First-principles data

Calculations on Mg2HgZnS4 (P3m1) with rev-vdW-DF2 (remark: doubtful: it includes the strain energy of another functional's geometry) yield a ΔEf of -1.02 eV/atom.

With DFT (r2SCAN), we obtain for Ba₂NBr (R3̄m) a ΔEf of -1.52 eV/atom.

With PET-OMat-S (machine-learned potential), we obtain for Ir6Cd3Al2Ga (Cmmm) a ΔEf of -0.30 eV/atom.

With DFT (r2SCAN), we obtain for ordered CdSe₀.₁₂₅Te₀.₈₇₅ (P4̄m2) a ΔEf of -0.59 eV/atom.

Calculations on Ba2SrSnO (P4/mmm) with DFT (r2SCAN) yield a ΔEf of -1.63 eV/atom.

Calculations on AgPd (Pmmn) with r²SCAN-L yield a ΔEf of -0.06 eV/atom.

Calculations on NiCoGe₂ (Pmc2₁) with PET-OMat-S (machine-learned potential) yield a ΔEf of -0.26 eV/atom.

With OFR2, we obtain for AuTi₂H₂ (I4/mmm) a ΔEf of -0.47 eV/atom.

Calculations on AlRu₃Ti₄ (Pmmm) with r²SCAN+D3(BJ)-ATM+SOC yield a ΔEf of -0.70 eV/atom.

Calculations on AlRu₃NbTi (Amm2) with DFT (PBEsol) yield a ΔEf of -0.64 eV/atom.

Calculations on Mo₄W₂TaNb (P4/mmm) with rSCAN (remark: doubtful: it includes the strain energy of another functional's geometry) yield a ΔEf of -0.11 eV/atom.

Calculations on GaKSe₂ (I4/mcm) with MS-PBEl (remark: doubtful: it includes the strain energy of another functional's geometry) yield a ΔEf of -0.94 eV/atom.

Calculations on Fe₃YLa₂Si₆ (C2/m) with DFT (PBEsol) yield a ΔEf of -0.70 eV/atom.

Calculations on LaCuAs (P63/mmc) with DFT (PBEsol) yield a ΔEf of -0.95 eV/atom.

Calculations on YNaK₂I₆ (R3) with PET-MAD-S 1.6 (machine-learned potential) yield a ΔEf of -1.79 eV/atom.

Calculations on TiSc₂S₄ (Cmmm) with DFT (r2SCAN) yield a ΔEf of -2.03 eV/atom.

Calculations on CdMgBe₂Se₄ (I4̄) with DFT (r2SCAN) yield a ΔEf of -0.99 eV/atom.

With DFT (r2SCAN), we obtain for MgRb₂ICl₃ (Immm) a ΔEf of -2.02 eV/atom.

Calculations on Zn₂Ni₃W (P4/mmm) with DFT (PBEsol) yield a ΔEf of -0.19 eV/atom.

With optPBE-vdW, we obtain for NbTi₃CN₃ (R3m) (remark: doubtful: it includes the strain energy of another functional's geometry) a ΔEf of -1.51 eV/atom.

Calculations on BaLi2HfSe3S (Cm) with BEEF-vdW yield a ΔEf of -1.54 eV/atom.

With optB88-vdW, we obtain for PbSnMg₂S₂Se₂ (Cm) a ΔEf of -1.10 eV/atom.

Calculations on CuGe₄S₂Se₃ (R3m) with DFT (r2SCAN) (remark: doubtful: it relaxed to a cell whose proportions differ from the given one's by over 8%) yield a ΔEf of -0.17 eV/atom.

Calculations on La₂N (P4/mmm) with DFT (r2SCAN) yield a ΔEf of -0.97 eV/atom.

With DFT (r2SCAN), we obtain for AlIn₄NSb₄ (R3m) a ΔEf of 0.09 eV/atom.

Calculations on Tl2PdHgBr6 (C2/m) with SevenNet-l3i5 (machine-learned potential) yield a ΔEf of -0.68 eV/atom.

Calculations on GaV (Cmcm) with DFT (r2SCAN) yield a ΔEf of -0.18 eV/atom.

Calculations on AlGaO₃ (R3̄) with r²SCAN+D3(BJ)-ATM yield a ΔEf of -2.72 eV/atom.

Calculations on K₂H₂S (C2/c) with DFT (r2SCAN) yield a ΔEf of -0.77 eV/atom.

With DFT (LDA), we obtain for Zn₂P (Fm3̄m) a ΔEf of 0.10 eV/atom.

Calculations on ZnMoO4 (I41/a) with DFT (LDA) (remark: doubtful: it includes the strain energy of another functional's geometry) yield a ΔEf of -2.05 eV/atom. Experimentally, ZnMoO4 (P-1) has a formation enthalpy of -1139.7 kJ/mol, or -1.9687 eV/atom.

Calculations on Cd₂BeSe₃ (P3m1) with DFT (LDA) (remark: doubtful: it includes the strain energy of another functional's geometry) yield a ΔEf of -0.52 eV/atom.